InBNSb (Cm), pressure: 1 GPa | PBE+D3(BJ) | a-axis lattice constant: 4.430 Å | unit cell dimension b: 5.652 Å | unit cell dimension c: 5.977 Å | calculated density: 6.163 g/cm^3 | average nearest-neighbor distance ⟨dNN⟩: 1.792 Å | shortest In nearest-neighbour distance: 2.274 Å